- SiH₃O⁻ formation via Zn atom loss upon electron attachment to gas-phase Zn(OSiH₃): r2SCAN-D4//ωB97X-D3(BJ) (remark: not checked against measurements) thermodynamic threshold energy at 0 K -0.98 eV
- the gas-phase dissociative electron attachment e⁻ + HfCl3(StBu) → HfCl3⁻ + StBu: r2SCAN-D4//ωB97X-D3(BJ) (remark: not checked against measurements) thermodynamic threshold energy at 0 K 2.80 eV
- the gas-phase dissociative ionization e⁻ + As(OMe) → As + OCH3⁺ (rearranged) + 2 e⁻: PBE0-D3(BJ)//ωB97X-D3(BJ) (remark: not checked against measurements) thermodynamic threshold energy at 0 K 9.99 eV
- Ru(CO)₃⁻ + H dissociation channel of electron attachment to an isolated RuH(CO)₃ molecule: CCSD(T)//ωB97X-D3(BJ) (remark: not checked against measurements) thermodynamic threshold energy at 0 K 0.75 eV
- reaction Sb(NH₂)₃(g) + e⁻ → Sb(NH₂)₂⁺(g) + NH₂(g) + 2e⁻: ωB97M-V//ωB97X-D3(BJ) (remark: not checked against measurements) thermodynamic threshold energy at 0 K 9.34 eV
- gas-phase ion-pair formation e⁻ + HfCl3(OtBu) → HfCl2(OtBu)⁺ + Cl⁻ + e⁻: ωB97M-V//ωB97X-D3(BJ) (remark: not checked against measurements) thermodynamic threshold energy at 0 K 8.66 eV
- gas-phase ion-pair formation e⁻ + YCl3(NCMe) → YCl3⁻ + MeCN⁺ + e⁻, NCMe: acetonitrile: ωB97M-V//ωB97X-D3(BJ) (remark: not checked against measurements) thermodynamic threshold energy at 0 K 11.75 eV
- gas-phase ion-pair formation e⁻ + GeMe(OH)3 → GeMe(OH)2⁺ + OH⁻ + e⁻: ωB97M-V//ωB97X-D3(BJ) (remark: not checked against measurements) thermodynamic threshold energy at 0 K 9.74 eV
- Pt⁺ + F⁻ ion-pair channel in gas-phase electron–PtF collisions: r2SCAN-D4//ωB97X-D3(BJ) (remark: not checked against measurements; includes a large, rough spin-orbit shift) thermodynamic threshold energy at 0 K 9.51 eV
- the gas-phase ion-pair formation e⁻ + n-C5H12 → CH3CH2CHCH2CH3⁺ + H⁻ + e⁻, parent molecule: pentane: r2SCAN-D4//ωB97X-D3(BJ) (remark: not checked against measurements) thermodynamic threshold energy at 0 K 10.39 eV
- gas-phase ion-pair formation e⁻ + MoCpCl(CO)2 → MoCp(CO)2⁺ + Cl⁻ + e⁻: PBE0-D3(BJ)//ωB97X-D3(BJ) (remark: not checked against measurements; a ground state's spin is unsure) thermodynamic threshold energy at 0 K 7.30 eV
- the gas-phase dissociative ionization e⁻ + GaCl2(NSi2H6) → GaCl2 + NSi2H6⁺ (rearranged) + 2 e⁻: PBE0-D3(BJ)//ωB97X-D3(BJ) (remark: not checked against measurements) thermodynamic threshold energy at 0 K 9.62 eV
- gas-phase ion-pair formation e⁻ + Ta(OMe) → Ta⁺ + OCH3⁻ + e⁻: B2GP-PLYP-D3(BJ)//ωB97X-D3(BJ) (remark: not checked against measurements; spin-contaminated; an atom's spin-orbit lowering may be too small) thermodynamic threshold energy at 0 K 10.48 eV
- gas-phase dissociative ionization e⁻ + ZnMe(Me-amd) → Zn(Me-amd)⁺ + CH3 + 2 e⁻, Me-amd: N,N'-dimethylacetamidinato: r2SCAN-D4//ωB97X-D3(BJ) (remark: not checked against measurements) thermodynamic threshold energy at 0 K 9.58 eV
- dissociative ionization of gaseous GeH(SiH₃) by electron impact to give GeH + SiH₃⁺ + 2 e⁻: PBE0-D3(BJ)//ωB97X-D3(BJ) (remark: not checked against measurements) thermodynamic threshold energy at 0 K 10.63 eV
- the gas-phase dissociative ionization e⁻ + CCl3O → COCl2⁺ + Cl + 2 e⁻, parent molecule: trichloromethoxy radical: CCSD(T)//ωB97X-D3(BJ) (remark: not checked against measurements) thermodynamic threshold energy at 0 K 10.77 eV